DFT results

With LDA, we obtain for YNiHgGe2 [I-4m2] (biaxially strained by +2.25% in the (001) plane) a density of states within about 0.2 eV of the Fermi level of 0.268 states/eV per atom, an energy relative to the unstrained cell of 7.332 meV/atom and a mean in-plane stress, positive in tension of 2.786 GPa.
With r²SCAN, we obtain for NiZnAs [F-43m] a density of states within about 0.2 eV of the Fermi level of 0.435 states/eV per atom, a mean Fermi velocity of 6.751 10⁵ m/s, a Drude plasma energy (mean over directions) of 6.302 eV and a resistivity times mean free path, ρλ (mean over directions) of 9.330 10⁻¹⁶ Ω m².
With PBEsol+D3(BJ), we obtain for InB3Sb2As2 [Amm2] (biaxially strained by -4.5% in the (001) plane) a density of states within about 0.2 eV of the Fermi level of 0.202 states/eV per atom.
With LAK, we obtain for white tin (tin) ((100) in-plane biaxial strain of +1.6%, no out-of-plane cell relaxation) a density of states within about 0.2 eV of the Fermi level of 0.496 states/eV per atom, a mean Fermi velocity of 12.18 10⁵ m/s, an energy relative to the unstrained cell of 4.284 meV/atom and a mean in-plane stress, positive in tension of 1.337 GPa.